Computed values

At the rev-vdW-DF2 level, the surface reaction cyclo[CCH(O)CHCCHCH](a) → CHCCHCHCCHO(a) on the W(110) facet (remark: not checked against measurements) shows a reaction energy (each species adsorbed separately) of -1.70 eV.